[vdW-DF2] ZnIr2Sn2 (P-3m1): volume = 20.8 Å³ per atom
[DFT (PBEsol)] W4CuAgAl6 (C2/m): volume = 14.8 Å³ per atom
[HSE06 hybrid DFT] ordered NbAs0.125P0.875 (Cmm2, #35): volume = 15.8 Å³ per atom
[PET-OMat-S (machine-learned potential)] dicalcium cuprate (Ca2CuO3) (Immm, #71), under uniaxial strain of -1% in the [100] direction: lowest optical phonon at the zone centre (negative if imaginary) = 155.4 cm⁻¹